First-principles data

compound; symmetry; functional; result
Ba3Au4In7; C2/m; DFT (r2SCAN); "occupation n_5p per Ba atom 5.9; occupied Ba 5p band centre relative to EF -13.78 eV; occupation n_5d per Au atom 9.7; occupied Au 5d band centre relative to EF -4.73 eV; occupation n_5s per In atom 1.4; occupied In 5s band centre relative to EF -5.29 eV"
RhPdP; Pnma; DFT (r2SCAN); "occupation n_4d per Rh atom 8.2; occupied Rh 4d band centre relative to EF -3.32 eV; occupation n_4d per Pd atom 9.2; occupied Pd 4d band centre relative to EF -3.12 eV; occupation n_3p per P atom 3.4; occupied P 3p band centre relative to EF -5.48 eV"
In2ZrBr6; P4/mnc; r2SCAN+rVV10; "occupation n_5s per In atom 2.0; centroid of the occupied In 5s PDOS (E_VBM = 0) -2.09 eV; occupation n_5p per In atom 0.7; occupation n_4d per Zr atom 2.5; occupation n_4p per Br atom 5.3; centroid of the occupied Br 4p PDOS (E_VBM = 0) -2.08 eV"
Tl2PbMnBr6; R-3; r2SCAN+U+rVV10; "occupation n_3d per Mn atom 5.2; centroid of the occupied Mn 3d PDOS (E_VBM = 0) -3.33 eV; occupation n_4p per Br atom 5.5; centroid of the occupied Br 4p PDOS (E_VBM = 0) -1.86 eV"
beta-Zn3(BO3)(PO4); -; DFT (r2SCAN); "occupation n_3d per Zn atom 9.9; centroid of the occupied Zn 3d PDOS (E_VBM = 0) -4.24 eV; occupation n_2p per B atom 1.0; centroid of the occupied B 2p PDOS (E_VBM = 0) -4.69 eV; occupation n_3p per P atom 1.0; centroid of the occupied P 3p PDOS (E_VBM = 0) -5.40 eV"
LaPd4In2Sn; R-3m; DFT (r2SCAN); "occupation n_5s per In atom 1.2; occupied In 5s band centre relative to EF -5.91 eV; occupation n_5p per In atom 2.0; occupied In 5p band centre relative to EF -2.91 eV; occupation n_5s per Sn atom 1.3; occupied Sn 5s band centre relative to EF -8.11 eV"
CaRhBi3; Amm2; r2SCAN+rVV10; "occupation n_4d per Rh atom 8.5; occupied Rh 4d band centre relative to EF -2.30 eV; occupation n_6s per Bi atom 1.8; occupied Bi 6s band centre relative to EF -10.95 eV; occupation n_6p per Bi atom 3.4; occupied Bi 6p band centre relative to EF -2.73 eV"
LaAuTe2; Pbcm; r2SCAN+rVV10; "occupation n_5d per La atom 1.9; occupation n_4f per La atom 0.2; centroid of the occupied La 4f PDOS (E_VBM = 0) -1.34 eV; occupation n_5d per Au atom 9.7; centroid of the occupied Au 5d PDOS (E_VBM = 0) -3.94 eV; occupation n_5s per Te atom 1.7"
RbTlVCl4; I4mm; r2SCAN+U+rVV10; "occupation n_4p per Rb atom 6.0; centroid of the occupied Rb 4p PDOS (E_VBM = 0) -10.45 eV; occupation n_6s per Tl atom 2.0; centroid of the occupied Tl 6s PDOS (E_VBM = 0) -4.42 eV; occupation n_6p per Tl atom 0.7; occupation n_3d per V atom 3.6"
Y8Sn3Te4Se; R-3m; r2SCAN+rVV10; "occupation n_5s per Te atom 1.6; occupied Te 5s band centre relative to EF -12.52 eV; occupation n_5p per Te atom 4.6; occupied Te 5p band centre relative to EF -4.18 eV; occupation n_4p per Se atom 4.7; occupied Se 4p band centre relative to EF -4.77 eV"
Ni3TiSn2(PO4)6; R3; r2SCAN+U; "occupation n_3d per Ni atom 8.2; centroid of the occupied Ni 3d PDOS (E_VBM = 0) -2.15 eV; occupation n_3d per Ti atom 1.9; centroid of the occupied Ti 3d PDOS (E_VBM = 0) -4.63 eV; occupation n_5s per Sn atom 0.7; centroid of the occupied Sn 5s PDOS (E_VBM = 0) -8.55 eV"
BaAgTe2Se4; I-42m; r2SCAN+rVV10; "occupation n_5p per Te atom 3.7; occupied Te 5p band centre relative to EF -3.33 eV; occupation n_4p per Se atom 4.7; occupied Se 4p band centre relative to EF -2.65 eV"
Mg14CoCrO16; Pmmm; r2SCAN+U; "occupation n_3d per Co atom 7.7; occupied Co 3d band centre relative to EF -2.40 eV; occupation n_3d per Cr atom 4.3; occupied Cr 3d band centre relative to EF -4.21 eV; occupation n_2p per O atom 5.5; occupied O 2p band centre relative to EF -5.71 eV"
La4CoBi; C2/c; DFT (r2SCAN); "occupation n_6s per Bi atom 1.6; occupied Bi 6s band centre relative to EF -11.01 eV; occupation n_6p per Bi atom 3.6; occupied Bi 6p band centre relative to EF -2.64 eV"
Sr2SnTe2S2; P21/m; r2SCAN+rVV10; "occupation n_5s per Sn atom 1.3; centroid of the occupied Sn 5s PDOS (E_VBM = 0) -8.69 eV; occupation n_5p per Sn atom 2.3; occupation n_5s per Te atom 1.8; centroid of the occupied Te 5s PDOS (E_VBM = 0) -10.69 eV; occupation n_5p per Te atom 4.8"
La3Al4Sn2; P-62m; DFT (r2SCAN); "occupation n_5s per Sn atom 1.3; occupied Sn 5s band centre relative to EF -7.59 eV; occupation n_5p per Sn atom 2.7; occupied Sn 5p band centre relative to EF -2.32 eV"
Rb3Ac2USe6; C2/m; r2SCAN+rVV10; "occupation n_4p per Rb atom 6.0; centroid of the occupied Rb 4p PDOS (E_VBM = 0) -12.18 eV; occupation n_6d per Ac atom 1.8; occupation n_5f per Ac atom 0.4; centroid of the occupied Ac 5f PDOS (E_VBM = 0) -2.91 eV; occupation n_6d per U atom 1.8"
C19H12F4I2O2S; P-1; r2SCAN+rVV10; "occupation n_2p per C atom 2.7; centroid of the occupied C 2p PDOS (E_VBM = 0) -5.08 eV; occupation n_1s per H atom 0.7; centroid of the occupied H 1s PDOS (E_VBM = 0) -5.58 eV; occupation n_2p per O atom 4.5; centroid of the occupied O 2p PDOS (E_VBM = 0) -3.73 eV"
Am2O2(SO4); C2/c; DFT (r2SCAN); "occupation n_2p per O atom 4.8; occupied O 2p band centre relative to EF -4.95 eV"
K2Pd2US4; C2/m; DFT (r2SCAN); "occupation n_3p per K atom 6.0; occupied K 3p band centre relative to EF -14.51 eV; occupation n_4d per Pd atom 9.1; occupied Pd 4d band centre relative to EF -2.60 eV; occupation n_6d per U atom 2.6; occupation n_5f per U atom 2.9"
WMoB2; I41md; DFT (r2SCAN); "occupation n_5d per W atom 4.9; occupied W 5d band centre relative to EF -4.22 eV; occupation n_4d per Mo atom 5.2; occupied Mo 4d band centre relative to EF -4.03 eV; occupation n_2p per B atom 2.5; occupied B 2p band centre relative to EF -5.85 eV"
Li2Te2O5; P21/c; r2SCAN+rVV10; "occupation n_5s per Te atom 1.3; centroid of the occupied Te 5s PDOS (E_VBM = 0) -8.15 eV; occupation n_5p per Te atom 1.9; centroid of the occupied Te 5p PDOS (E_VBM = 0) -4.27 eV; occupation n_2p per O atom 5.1; centroid of the occupied O 2p PDOS (E_VBM = 0) -2.64 eV"
Ca2PtAl; R3m; r2SCAN+rVV10; "occupation n_5d per Pt atom 9.3; occupied Pt 5d band centre relative to EF -3.65 eV; occupation n_3p per Al atom 2.7; occupied Al 3p band centre relative to EF -2.60 eV"
CaIr2Ge4; Pnma; DFT (r2SCAN); "occupation n_5d per Ir atom 8.1; occupied Ir 5d band centre relative to EF -3.18 eV; occupation n_4s per Ge atom 1.5; occupied Ge 4s band centre relative to EF -8.83 eV; occupation n_4p per Ge atom 2.8; occupied Ge 4p band centre relative to EF -3.73 eV"
Ca2LaUO6; Pc; r2SCAN+U; "occupation n_5f per U atom 2.6; centroid of the occupied U 5f PDOS (E_VBM = 0) -1.63 eV; occupation n_2p per O atom 4.9; centroid of the occupied O 2p PDOS (E_VBM = 0) -2.92 eV"
CeNiAl4; Cmcm; DFT (r2SCAN); "occupation n_3p per Al atom 2.0; occupied Al 3p band centre relative to EF -3.24 eV"
Cs3Hg2CdCl9; P-3m1; r2SCAN+rVV10; "occupation n_5p per Cs atom 6.0; centroid of the occupied Cs 5p PDOS (E_VBM = 0) -6.51 eV; occupation n_5d per Hg atom 10; centroid of the occupied Hg 5d PDOS (E_VBM = 0) -5.64 eV; occupation n_4d per Cd atom 10; centroid of the occupied Cd 4d PDOS (E_VBM = 0) -7.30 eV"
MnTiSe3; P21/m; r2SCAN+rVV10; "occupation n_3d per Mn atom 5.3; centroid of the occupied Mn 3d PDOS (E_VBM = 0) -3.23 eV; occupation n_3d per Ti atom 2.7; centroid of the occupied Ti 3d PDOS (E_VBM = 0) -2.78 eV; occupation n_4p per Se atom 4.7; centroid of the occupied Se 4p PDOS (E_VBM = 0) -3.09 eV"
half-Heusler ErAuSn; -; DFT (r2SCAN); "occupation n_5p per Sn atom 3.1; centroid of the occupied Sn 5p PDOS (E_VBM = 0) -2.79 eV"
La4Ni3Ru; Pmm2; DFT (r2SCAN); "occupation n_5d per La atom 2.3; occupied La 5d band centre relative to EF -1.98 eV; occupation n_4f per La atom 0.2; occupied La 4f band centre relative to EF -1.49 eV; occupation n_3d per Ni atom 8.9; occupied Ni 3d band centre relative to EF -1.80 eV"
UCoAl; P-62m; DFT (r2SCAN); "occupation n_3p per Al atom 2.0; occupied Al 3p band centre relative to EF -2.77 eV"
La6FeIn2; I4/mmm; DFT (r2SCAN); "occupation n_5d per La atom 2.2; occupied La 5d band centre relative to EF -1.34 eV; occupation n_4f per La atom 0.2; occupied La 4f band centre relative to EF -1.16 eV; occupation n_3d per Fe atom 6.9; occupied Fe 3d band centre relative to EF -1.92 eV"